Calculated properties

With r²SCAN ΔSCF on r²SCAN+rVV10 geometries, we obtain for a surface Ir atom (bonded to 9 Ir, and to Nb of the adsorbate; 1.3 Å below the adsorbate-free surface's top heavy atom) beside reacted NbCl5 (split into Cl4Nb (on Ir and O) and Cl (on Ir)) on 0.25 ML O(fcc)/Ir(111)-(2×2) (surface coverage 0.98 nm⁻²) (remark: its lab check passed, but had no case like this; other products may be lower) a core-level Ir 4f7/2 binding energy (from the Fermi level, calibrated to one measured line) of 60.49 eV, a core-level Ir 4f7/2 binding-energy shift (relative to the substrate's own line) of -0.31 eV, an initial-state part of the Ir 4f7/2 shift (relative to the substrate's own line) of -0.44 eV and a final-state (screening) part of the Ir 4f7/2 shift (relative to the substrate's own line) of 0.13 eV.